DFT results

Calculations on a complex of a Ge-on-Y substitution and a F-on-O substitution (Ge(Y)–F(O)) in cubic Y₂O₃ (charge -1, spin 1/2, on the Y site with 6 O at a mean 2.28 Å, about C1 symmetry, nucleus: Ge with 2 O at 1.89 to 1.92 Å, part of the defect and with the most spin) with PBEsol on HSE06 geometries (remark: the isotropic part lacks core polarization) yield an isotropic component of the germanium-73 hyperfine tensor of -58.3 MHz and an anisotropic ⁷³Ge hyperfine coupling constant b (A∥ = a + 2b) of -26.1 MHz.
With r2SCAN on HSE06 geometries, we obtain for interstitial W (Wᵢ) in zinc-blende SiGe (an ordered alloy, charge +1, spin 1/2, about C3v symmetry, nucleus: Ge with 4 Si at 2.40 to 2.52 Å and 1 W at 2.79 Å, 2.79 Å from the atom with the most spin, mean of 3 alike) (remark: sensitive to the k-mesh; the isotropic part lacks core polarization) an isotropic component of the germanium-73 hyperfine tensor of -3.91 MHz and an anisotropic ⁷³Ge hyperfine coupling constant b (A∥ = a + 2b) of -3.87 MHz.
With DD-PBE0 on HSE06 geometries, we obtain for a complex of an Y-on-Ge substitution and a Si-on-Ge substitution (Y(Ge)–Si(Ge)) in α-quartz GeO₂ in P3₁21 (charge 0, spin 1/2, about C1 symmetry, nucleus: Ge with 4 O at 1.73 to 1.74 Å, 4.42 Å from the atom with the most spin) (remark: a lower, rearranged state exists; the isotropic part lacks core polarization) an isotropic component of the germanium-73 hyperfine tensor of 0.69 MHz and an anisotropic ⁷³Ge hyperfine coupling constant b (A∥ = a + 2b) of -0.02 MHz.
Calculations on Ge on Al's site next to Zn on Al's site in wurtzite AlN in P63mc (charge -1, spin 1/2, about C1 symmetry, nucleus: Ge with 4 N at 1.90 to 2.00 Å, part of the defect and with the most spin) with r2SCAN on HSE06 geometries (remark: this charge is never the stable one; the isotropic part lacks core polarization) yield an isotropic component of the germanium-73 hyperfine tensor of -512 MHz and an anisotropic ⁷³Ge hyperfine coupling constant b (A∥ = a + 2b) of -9.04 MHz.